With SevenNet-l3i5 (machine-learned potential), we obtain for Cu2Mn2AsP [P4mm] (remark: not the ground state) an atomic volume of 13 Å³ per atom.